Crystal, Space group, Method, Density of states within about 0.2 eV of the Fermi level [states/eV per atom]
AlBNSb, #8, r2SCAN+rVV10, 0.217